Calculated properties

With HSE06 hybrid DFT, we obtain for Mo2Ru3Ir2Rh intermetallic (Amm2) an E_form of -0.30 eV per atom.